DFT results

compound & symmetry & system & method & remark & result & expt. \\
\hline
Rb2K2BeAs2(11-20) surface & R-3m & slab thickness = 11.4 Å & PET-OMAD-S (machine-learned potential) & - & surface energy γ 0.27 J/m2 & - \\
ZnTe(010) surface & Pmmn & slab thickness = 13.2 Å & HSE06 & - & calculated energy gap 2.43 eV & bulk ZnTe (zinc blende, F-43m): band gap = 2.25 eV \\
Mn2CoPd3Ni9 & Cm & - & GGA-PBEsol & - & magnetization M 0.93 μB per atom & - \\
CrPt2Ni & P4/mmm & - & r²SCAN & - & lattice constant a 3.849 Å; cell length c 3.689 Å & - \\
ZrMoN2(10-10) surface & P31m & slab thickness = 10.6 Å & HISS & - & IP 3.32 eV & - \\
ScPd5Te & P4/mmm & S on the Te site, sublattice concentration 1/4 & HSE06 & - & density of states within about 0.4 eV of the Fermi energy 0.258 states/eV per atom & - \\
YbZn2As2(11-20) surface & P-3m1 & slab thickness = 8.3 Å & HISS & doubtful: it includes the strain energy of another functional's geometry & surface energy γ 0.76 J/m2 & - \\
Mg4ZrZn5 & P4/mmm & (110) surface, 9.1 Å film & HSE06 & - & E_vac − EF 3.80 eV & - \\
Ba5Sr4Mg(101) surface & P4/mmm & slab thickness = 17.2 Å & HSE06 & - & density of states within about 0.2 eV of the Fermi energy 1.214 states/eV per atom & - \\
Ti2ZnAl3 & - & (100) film, thickness t ≈ 8 Å (ordered-cell indices), Ga substitution at the outermost Al sites & TM & - & E_vac − EF 4.21 eV & - \\
FeAl6 & Cmcm & Zr on the Al site (site 2 of 3), sublattice concentration 1/24 & r²SCAN & - & density of states within about 0.4 eV of the Fermi energy 0.339 states/eV per atom & - \\
ZnCoTe2O6 & P21/c & - & r²SCAN & - & magnetization M 0.30 μB per atom & - \\
Ag2HgSe2 & C2/m & neutral F interstitial defect, 35-atom supercell, elemental reference states & GGA-PBEsol & - & defect formation enthalpy ΔHf -1.62 eV & - \\
RuPdAs(110) surface & F-43m & slab thickness = 10.1 Å & r²SCAN & - & surface energy γ 1.48 J/m2 & - \\
MnSi2 & - & (001) film, ~15 Å thick, outermost Si replaced by Sn & HSE06 & - & magnetization M 0.54 μB per atom & - \\
CaAu4Cd2 & I4/mmm & Ni on the Au site, sublattice concentration 1/16 & r²SCAN & - & density of states within about 0.4 eV of the Fermi energy 0.310 states/eV per atom & - \\
CsRb2Au3As2 & R-3m & - & GGA-PBEsol & - & me* 0.27 m0 & - \\
Zr3Nb4N7 & Cm & neutral vacancy on the Zr sublattice (site 3 of 3), 42 atoms per supercell & HSE06 & - & density of states within about 0.4 eV of the Fermi energy 0.169 states/eV per atom & - \\
Ag2CdSiS4 & Pmn21 & - & GGA-PBEsol & - & ΔEf -0.47 eV atom⁻¹ & - \\
Y3TaO7 & Cmcm & Hf on the Ta site, sublattice concentration 1/4 & GGA-PBEsol & - & calculated largest gap near EF 3.704 eV; calculated ε(lowest unoccupied) − ε(highest occupied) 0.000 eV & - \\
Cs2AuAs & Cmcm & - & PET-OMat-S+D3(BJ) (machine-learned potential) & - & mean atomic volume 35.9 Å³/atom & - \\
HfPd6Al & P4/mmm & - & BEEF-vdW & - & density of states within about 0.4 eV of the Fermi energy 0.429 states/eV per atom & - \\
B2 CoAl & - & Hf on the Al site, Hf doping level: 6.25% & MS-PBEl & - & density of states within about 0.4 eV of the Fermi energy 0.528 states/eV per atom & - \\
Y3Al & Pm-3m & - & r2SCAN+rVV10 & - & density of states within about 0.2 eV of the Fermi energy 1.171 states/eV per atom; mean Fermi velocity ⟨vF⟩ 3.154 10⁵ m/s & - \\